Simulation summary

| Formula | Space group | Case | Functional | Remark | Result |
|---|---|---|---|---|---|
| (0001)-oriented Cs2TaBr6 surface | P-3m1, no. 164 | t_film = 12.5 Å | PBEsol | - | workfunction 3.5 eV |
| LaPd3S4 | Pm-3n, no. 223 | neutral vacancy on the La sublattice, pure-element reservoirs, 32-atom supercell | LDA | doubtful: it includes the strain energy of another functional's geometry | formation enthalpy 7.0 eV |
| ordered In0.625Ga0.375Se0.625S0.375 | P3m1, no. 156 | Sb-on-S substitution (site 1 of 3), substituted fraction x = 1/9 | rVV10 | doubtful | substitution energy 1.4 eV |
| (100)-oriented Li2RaGeSe4 surface | I-42m, no. 121 | t_film = 7.0 Å | N12-SX | - | calculated band-gap energy 3.1 eV |
| T′-lanthanum copper oxide | - | vanadium-on-Cu substitution, substituted fraction x = 1/5 | optB88-vdW | doubtful: it includes the strain energy of another functional's geometry | substitution energy -3.9 eV |
| PtSi4P4 | P1, no. 1 | - | PBEsol | - | calculated electronic gap between occupied and empty levels 0.000 eV |
| hafnium germanate (HfGeO4) | C2/c, no. 15 | Na-on-Hf substitution, substituted fraction x = 1/4 | mBEEF | - | total spin magnetic moment of the cell 3 μB; maximum local spin moment 0.603 μB |
| (001)-oriented NiAl12 surface | Im-3, no. 204 | t_film = 3.7 Å | PBEsol | - | workfunction 4.1 eV |